crystal; space group; experiment; theory; incompressibility [GPa]
Ca2Y4NiGaGe4; P21/m; -; DFT (r2SCAN); 70
zinc-blende indium arsenide; F-43m; bulk modulus = 59.2 GPa (4-coordinated); r²SCAN+rVV10; 60